DFT results

According to r2SCAN+SOC, monoclinic Sc4AuSe3 (P2/c, no. 13) has a N(E) within ~0.4 eV of EF of 0.520 states/eV per atom.

According to GGA-PBEsol, tetragonal Nb3Si2 (P4/mbm, no. 127) has a N(E) within ~0.4 eV of EF of 0.595 states/eV per atom.

At the r²SCAN level, hexagonal LaNi6Ge4 (P-6m2, no. 187) shows a N(E) within ~0.4 eV of EF of 0.575 states/eV per atom.

According to HSE, Sr2IrAuIn4 (Pm) has a N(E) within ~0.4 eV of EF of 0.386 states/eV per atom.